| Compound | Symmetry | System | Functional | Result |
|---|---|---|---|---|
| cubic CaAuBi | - | gap: HSE06, wavelength: 193, period: 100, width: 30, height: 150 | r²SCAN, with independent particles | Re(ñ) of the film at 193 nm 1.21; film extinction coefficient at 193 nm 2.24 |
| Ti3GeC2 | P63/mmc | - | r²SCAN | hyperbolic bandwidth 0.00 eV; chroma √(a*² + b*²) 3; L* 76.1; a* (CIE 1976 L*a*b*) -1; CIE 1976 colour parameter b* 3; plasma energy (minimum over polarisation directions) 3.82 eV |
| Zr2Se3S3 | Pm, #6 | - | r²SCAN+rVV10 | density 4.78 g cm⁻³; E_compound − E_competing phases 4 meV per atom; atomization energy per atom 5.02 eV atom⁻¹ |
| Li3Ni4Ge2 | P-3m1, #164 | - | r²SCAN | density 6.51 g cm⁻³; E_compound − E_competing phases 26 meV per atom; atomization energy per atom 3.74 eV atom⁻¹; density of states at the Fermi energy 0.41 per eV per atom |